Calculated properties

| Formula | Case | Functional | Remark | ⁸⁹Y Fermi contact coupling a_iso [MHz] | Y-89 axial HFCC b (A∥ = a_iso + 2b) [MHz] |
|---|---|---|---|---|---|
| cubic O₃Y₂ | Sc at the Y position (Sc(Y)), charge +1, spin 1/2, on the Y site with 6 O at a mean 2.28 Å, about C1 symmetry, nucleus: Y with 6 O at 2.22 to 2.34 Å, 2.34 Å from the atom with the most spin | DD-PBE0 on HSE06 geometries | the isotropic part lacks core polarization | 7.27 | -0.21 |